Calculated properties

WC run on MoN (P63/mmc) finished: near-Fermi-level density of states (DOS, window half-width ≈ 0.4 eV) = 0.418 states/eV per atom
LAK run on tetragonal Ba4BiSb (I4mm, #107) finished: near-Fermi-level density of states (DOS, window half-width ≈ 0.4 eV) = 0.515 states/eV per atom